Calculations on moissanite-6H (CSi) with revPBE+D3(BJ) yield a calculated widest gap near the Fermi level of 2.303 eV and a calculated gap between filled and empty levels of 2.303 eV. As measured, it has a band gap of 2.86 eV (6H, 298 K, indirect).
With HSE06@PBE, we obtain for a (110)-oriented surface of cubic AlN in F4̄3m (9.3-Å-thick slab) an electron affinity of 2.72 eV. As measured, AlN (phase not stated) has an electron affinity of 1.9 eV (clean surface, approximate).